Crystal  Case  Functional  Lowest optical phonon frequency at Γ (imaginary shown as negative) [cm^-1]
V2AlC MAX phase  (11-20) plane strained biaxially by -1.5%, remaining dimensions unchanged  PBEsol  116.5